First-principles data

Sc$_{6}$InN$_{7}$ (R-3), point defect O$_\text{i}^{×}$, pure-element reservoirs, 28-atom supercell by WC (remark: doubtful: it includes the strain energy of another functional's geometry) -> formation enthalpy 0.63 eV
SrRu2BGe2 (P4/mmm), neutral Sr vacancy, 24-atom cell, from the pure elements by HSE06 (remark: doubtful: it includes the strain energy of another functional's geometry) -> formation enthalpy 2.28 eV
YTlSeTe (R3m), point defect V$_\text{Tl}^{×}$, pure-element reservoirs, 28-atom supercell by r2SCAN -> formation enthalpy 1.24 eV
Zr$_{6}$MnIn$_{2}$ (P-62m), point defect V$_\text{Zr}^{×}$ (14-fold site), pure-element reservoirs, 27-atom supercell by LDA (remark: doubtful: it includes the strain energy of another functional's geometry) -> formation enthalpy 3.36 eV
Tl$_{2}$CO$_{3}$ (C2/m), point defect O$_\text{i}^{×}$, pure-element reservoirs, 36-atom supercell by r2SCAN -> formation enthalpy 0.32 eV
RaB2PbO6 (R-3), neutral Cu interstitial, 30-atom cell, from the pure elements by SOGGA (remark: doubtful: it includes the strain energy of another functional's geometry) -> formation enthalpy 1.45 eV
Al7P3As3Sb (Imm2), neutral Al vacancy (site 3 of 7), 28-atom cell, from the pure elements by r2SCAN (remark: doubtful: the cell, or its vacuum, may be too small for this result) -> formation enthalpy 3.99 eV
Ni$_{3}$In$_{7}$ (Im-3m), point defect V$_\text{In}^{×}$ (4-fold site), in the nickel-rich limit, using a cell of 40 atoms by r2SCAN -> formation enthalpy 1.63 eV
Zr$_{3}$Ta$_{2}$Ti$_{3}$Si$_{8}$ (Pm), point defect V$_\text{Zr}^{×}$ (site 1 of 3), pure-element reservoirs, 32-atom supercell by SevenNet-l3i5 (machine-learned potential) -> formation enthalpy 3.56 eV
In3Al5P8 (R3m), neutral P vacancy (site 3 of 8), 48-atom cell, from the pure elements by LDA (remark: doubtful: it includes the strain energy of another functional's geometry) -> formation enthalpy 2.72 eV
In6As5Sb (C2), neutral Sb-on-In antisite (site 2 of 3), 36-atom cell, from the pure elements by HSE06 (remark: doubtful: it includes the strain energy of another functional's geometry) -> formation enthalpy 1.93 eV
Si8C7Ge (Amm2), neutral C vacancy (site 2 of 4), 32-atom cell, from the pure elements by PET-OMat-S (machine-learned potential) -> formation enthalpy 3.94 eV
ordered Sn$_{0.3125}$Ge$_{0.625}$Si$_{0.0625}$ (P3m1), point defect Li$_\text{i}^{×}$, pure-element reservoirs, 48-atom supercell by r2SCAN (remark: doubtful: it includes the strain energy of another functional's geometry) -> formation enthalpy 0.31 eV
TiMo$_{3}$S$_{7}$Se (Pm), point defect V$_\text{S}^{×}$ (site 3 of 7), pure-element reservoirs, 24-atom supercell by HSE06+D3(BJ) (remark: doubtful: it includes the strain energy of another functional's geometry) -> formation enthalpy 2.91 eV
ilmenite CdSnO3 (R-3), neutral Cd-on-Sn antisite, 40-atom cell, from the pure elements by PBEsol -> formation enthalpy 5.09 eV
In$_{4}$Ga$_{2}$P$_{3}$As$_{3}$ (P-4m2), point defect V$_\text{As}^{×}$ (next to 4 In), pure-element reservoirs, 24-atom supercell by vdW-DF-C09 (remark: doubtful: it includes the strain energy of another functional's geometry) -> formation enthalpy 2.17 eV